When C10H14N2O8P2Zn2(20-1) (space group P2_1/c, No. 14) (outermost layer H (out of C2H), subsurface O (out of CH2O2), H (out of HNO), P (out of CP), HO (out of ZnCH3O), ZnCH2 (out of ZnCH3O), C (out of CP), NO (out of HNO), CH2O (out of CH2O2), C2H, 2 C (out of C2H) and CH2O2) is calculated with r2SCAN+rVV10, the height of occupied surface states above the valence-band maximum (VBM) is 0.57 eV, the energy of the lowest unoccupied surface state below the CBM is 0.39 eV and the azimuthally averaged tensile surface stress is 0.0 N/m.
We ran DFT (r2SCAN) on Pd2Ag(101) (space group I4/mmm, No. 139) (outermost layer Pd, subsurface Ag) and found that its E_vac − EF is 4.75 eV.
When LiSrSeI (space group R-3m, No. 166) is calculated with r2SCAN+rVV10, the depth of the monolayer valence band maximum below the vacuum level is 6.93 eV, the monolayer EA is 3.30 eV, the monolayer thickness t (top to bottom atomic plane) is 10.93 Å, the layer strain upon isolation from the bulk is 0.0 %, the layer-to-layer distance in the crystal is 14.37 Å and the shortest distance between atoms in adjacent layers is 4.30 Å.
When ScPTe (space group Pmmn, No. 59) is calculated with r2SCAN+rVV10, the layer-to-layer distance in the crystal is 10.26 Å and the shortest distance between atoms in adjacent layers is 4.13 Å.
We ran r2SCAN+rVV10 on the (001) surface of C12H12HoNaO12 (space group C2221) (ending in 2 H (out of CH2) over O, O, O, C (out of CH2) and H) (remark: 4f levels left out) and found that its height of occupied surface states above the valence-band maximum (VBM) is 0.11 eV and its azimuthally averaged tensile surface stress is -0.1 N/m.
When the (110) surface of KMo2O2Cl7 (space group C2/c) (ending in O (out of OCl) over Cl (out of OCl) and Mo) is calculated with r2SCAN+U+rVV10, the change in distance of the outermost O atoms from the slab midplane on relaxation is 0.03 Å.
When a W substitutional on Si (WSi) in zinc-blende Ge0.5Si0.5 (at the allowed chemical potentials that minimize its formation energy) is calculated with r2SCAN with HSE06 band edges (remark: further charges may be stable), the charge-state -1 formation energy (EF at the VB maximum) is 5.59 eV and the charge-state -2 formation energy (EF at the VB maximum) is 7.03 eV.
When O on P's site in In2AsP (space group P-4m2) is calculated with hybrid DFT (HSE06), the (+1/0) charge transition level above the VBM is 0.88 eV and the (+1/0) charge transition level below the CBM is 0.00 eV.
When Cs2CeCl6(10-10) (space group P-3m1, No. 164) (outermost layer CsCl, subsurface 2 Cl) is calculated with r2SCAN+rVV10, the change in distance of the outermost Cl atoms from the slab midplane on relaxation is -0.02 Å and the change in distance of the outermost Cs atoms from the slab midplane on relaxation is -0.28 Å.
When interstitial Cu in Cu3PS4 (space group Pmn21) is calculated with r2SCAN with HSE06 band edges (remark: further charges may be stable), the (+1/−1) charge transition level above the VBM is 1.49 eV and the (+1/−1) charge transition level below the CBM is 0.75 eV.
When a native Sb interstitial (Sb_i) in ZnSiSb2 (space group I-42d, No. 122) is calculated with hybrid DFT (HSE06), the (+1/0) charge transition level above the VBM is 0.35 eV, the (+1/0) charge transition level below the CBM is 0.83 eV, the (0/−1) charge transition level above the VBM is 0.56 eV and the (0/−1) charge transition level below the CBM is 0.62 eV.
We ran DFT (r2SCAN) on a random substitutional alloy of Ba0.754Sr0.246O (space group Fm-3m, No. 225) and found that its formation energy per atom is -2.79 eV atom⁻¹.
When the aluminum–germanium anti-site defect pair in Al4GeS4 (space group Pa-3, No. 205) (charge: 0) is calculated with DFT (r2SCAN), the formation energy of a close antisite pair is 2.79 eV.
We ran hybrid DFT (HSE06) on the (001) surface of CuCr2O4 (space group I41/amd) (ending in Cu over Cr2O4, from the bulk band edges) and found that its EA is 3.76 eV.
We ran DFT (r2SCAN) on Mg2ZnMoN4(112) (space group I-42m, No. 121) (outermost layer N, subsurface Mg2ZnMo, from the bulk band edges) and found that its EA is 4.71 eV.
When HgAs2(001) (space group C2/m, No. 12) (outermost layer As, subsurface Hg) is calculated with r2SCAN+rVV10, the E_vac − EF is 4.43 eV.
We ran r2SCAN+U on PrVO3(111) (space group P2_1/c, No. 14) (outermost layer 4 O, subsurface O, from the bulk band edges) (remark: 4f levels left out) and found that its EA is 2.98 eV.
When PtGaCrO6(100) (space group P4_2nm, No. 102) (outermost layer 3 O, subsurface PtGaCr) is calculated with DFT (r2SCAN), the change in distance of the outermost O atoms from the slab midplane on relaxation is 0.10 Å.
When a Mg substitutional on Al (MgAl) in β-AgAlO2 is calculated with r2SCAN with HSE06 band edges (remark: further charges may be stable), the unpaired electron count at charge 0 is 1 and the unpaired electron count at charge -1 is 0.00.
We ran r2SCAN+rVV10 on GaSeCl (space group Pmn2_1, No. 31) and found that its shortest Ga–Cl bond length is 2.15 Å and its shortest Ga–Se bond length is 2.42 Å.
We ran RPA+ on r2SCAN's orbitals on Ca_i migration in CdTe (zinc-blende, q = +2) (remark: this method missed its lab check) and found that its migration energy for three-dimensional diffusion is 1.08 eV.
When the (103) surface of CaB2C2 (space group I4/mcm) (ending in BC over Ca) is calculated with DFT (r2SCAN), the change in distance of the outermost C atoms from the slab midplane on relaxation is -0.20 Å and the change in distance of the outermost B atoms from the slab midplane on relaxation is -0.13 Å.
We ran DFT (r2SCAN) on a neutral B vacancy in ThMoB4 (space group Cmmm) (site 4h at 0.13 0 0.5, B-rich) and found that its unrelaxed defect formation energy is 3.40 eV and its total moment difference (final − initial) is -1.3 Bohr magnetons.
We ran r2SCAN with HSE06 band edges on a Se substitutional on P (SeP) in PdP2 (space group C2/c, No. 15) (at the allowed chemical potentials that minimize its formation energy) (remark: further charges may be stable) and found that its charge-state +1 formation energy (EF at the VB maximum) is 0.04 eV, its charge-state 0 formation energy (EF at the VB maximum) is 1.04 eV and its charge-state -1 formation energy (EF at the VB maximum) is 2.37 eV.